Calculated properties

## trigonal SrLaZn$_2$Si$_2$ (P$\bar{3}$m1)
DFT (PBEsol) results
bulk elastic modulus: 67 GPa

## (100)-oriented tetragonal Li$_2$BaSiTe$_4$ surface (I$\bar{4}$2m), 15.0 Å film
HSEsol results
computed E$_g$: 1.7 eV

## VRu, film with its surfaces parallel to the (110) planes, about 8 Å thick
DFT (PBEsol) results
WF: 4.8 eV

## tetragonal Cu$_2$ZnBr$_4$ (P$\bar{4}$2m)
hybrid DFT (HSE06) results
E$_{form}$: -0.8 eV/atom

## CoNi$_2$, film with its surfaces parallel to the (001) planes, about 10 Å thick, with Pt for the outermost Ni
HSE03 results
WF: 4.9 eV

## trigonal Ga$_4$Al$_4$Te$_3$Se$_5$ (P3m1), Sb-on-Te substitution (site 1 of 3), 1 in 9
PBEsol+D3 results
remark: doubtful
total spin moment m$_s$ of the cell: 0.431 Bohr magnetons
maximum local spin moment: 0.097 Bohr magnetons

## (10$\bar{1}$0)-oriented rhombohedral LiSnS$_2$ surface (R$\bar{3}$m), 5.4 Å film
DFT-LDA results
remark: doubtful: it includes the strain energy of another functional's geometry
E$_{surf}$: 0.5 J/m²

## orthorhombic CaZr$_2$TeO$_8$ (Cmmm), Y-on-Ca substitution, 1 in 4
DFT (r2SCAN) results
a: 6.802 Å
unit-cell parameter b: 6.907 Å
unit-cell parameter c: 6.609 Å
mean dopant–neighbour distance over the 6 closest atoms: 2.245 Å
per-atom volume change ΔV/V$_0$: 0.959 %

## Ta2Mo2S3Se5 (P3m1), neutral Ta vacancy (next to 3 S and 3 Se), 36-atom cell, from the pure elements
optB88-vdW results
remark: doubtful: it includes the strain energy of another functional's geometry
formation energy: 3.8 eV

## (001)-oriented orthorhombic BaMgS$_2$ surface (Pnma), 20.7 Å film
hybrid DFT (HSE06) results
nearest-neighbor distance averaged over all atoms: 2.602 Å
slab thickness d between the centres of the outermost atoms: 19.56 Å
minimum atomic pair distance r$_{min}$: 2.377 Å

## K2NaSbO4 (I-4), (100) surface, 12.2 Å film
HISS+SOC results
computed E$_g$: 5.2 eV

## FeCo4Ni3 (R3m), (11-20) surface, 3.7 Å film
DFT (r2SCAN) results
remark: doubtful
average DOS within approximately ±0.2 eV of the Fermi level: 0.835 states/eV per atom
electron spin polarization in an energy window around E$_F$: -78.42 %

## monoclinic Sc$_2$BiSbTe$_6$ (Pm)
TM results
computed minimum direct band gap: 0.875 eV

## monoclinic SrPb$_2$O$_2$Cl$_2$ (C2/m), 2D sheet, 3 layers
DFT-LDA results
ionization potential (IP): 6.2 eV

## trigonal NaCaLaF$_6$ (P3), neutral F-site vacancy (next to 2 Ca, 8 F, 1 La and 1 Na), 27-atom cell
DFT (PBEsol) results
total spin moment m$_s$ of the cell: 1 Bohr magnetons
maximum local spin moment: 0.092 Bohr magnetons

## hexagonal Zn$_2$Mo$_3$O$_8$ (P6$_3$mc), Mn-on-Zn substitution (6-fold site), 1 in 4
DFT (PBEsol) results
total spin moment m$_s$ of the cell: 4.994 Bohr magnetons
maximum local spin moment: 4.040 Bohr magnetons

## monoclinic HfNbCoSi$_2$ (C2/m)
SG4 results
average DOS within approximately ±0.2 eV of the Fermi level: 0.577 states/eV per atom

## (001)-oriented orthorhombic NbPtGe surface (Pnma), 3.7 Å film
TM results
average DOS within approximately ±0.2 eV of the Fermi level: 0.783 states/eV per atom

## orthorhombic Zr$_2$Co$_2$Ni (Immm)
SOGGA results
average DOS within approximately ±0.4 eV of the Fermi level: 1.173 states/eV per atom

## tetragonal Ta$_5$Fe (P4/mmm)
EAM (force field) results
remark: without LO-TO splitting
highest phonon wavenumber at q = 0 (without LO–TO splitting): 198 cm-1

## (100)-oriented orthorhombic MoNi$_5$ surface (Cmmm), 7.1 Å film
hybrid DFT (HSE06) results
computed E$_g$: 0.0 eV

## (001)-oriented orthorhombic BaIrP surface (Cmce), 15.4 Å film
BEEF-vdW results
remark: doubtful: it includes the strain energy of another functional's geometry
E$_{surf}$: 1.3 J/m²

## Cd3ZnSe4 (Pmm2), Mg substituting for Zn, 1 in 4
M11 results
computed widest band gap in the vicinity of the Fermi level: 6.242 eV
computed HOMO-LUMO gap: 6.242 eV

## monoclinic Ir$_2$PtGe$_4$ (C2/m)
DFT (PBEsol) results
mean atomic volume: 18 Å³ per atom

## monoclinic Hf$_2$TiN$_2$ (C2/m)
DFT-LDA results
remark: doubtful: it includes the strain energy of another functional's geometry
E$_{form}$: -1.8 eV/atom

## Sc5SnTe5 (C2/m), (100) surface, 6.1 Å film
DFT (PBEsol) results
average DOS within approximately ±0.2 eV of the Fermi level: 0.625 states/eV per atom

## Au$_8$AgZn$_6$, film with its surfaces parallel to the (0001) planes, about 11 Å thick (on the ordered crystal's own axes)
DFT (PBEsol) results
computed E$_g$: 0.0 eV

## (10$\bar{1}$1)-oriented rhombohedral Y$_4$Ir$_2$Pd surface (R$\bar{3}$m), 8.2 Å film
r²SCAN+SOC results
computed E$_g$: 0.0 eV

## TaSn3SSe7 (Pm), neutral Se vacancy (site 3 of 7), 24-atom cell, from the pure elements
rVV10 results
formation energy: 1.1 eV

## orthorhombic Ba$_2$MnSi$_3$ (Fmmm)
r²SCAN+rVV10 results
computed E$_g$: 0.0 eV

## (001)-oriented cubic PbTe$_2$ surface (Pa$\bar{3}$), 7.6 Å film
DFT-LDA results
computed minimum direct band gap: 0.750 eV

## cubic Sr$_2$OsH$_6$ (Fm$\bar{3}$m), Na-on-Sr substitution, 1 in 8
r²SCAN+D3(BJ)-ATM results
total spin moment m$_s$ of the cell: 1 Bohr magnetons
maximum local spin moment: 0.121 Bohr magnetons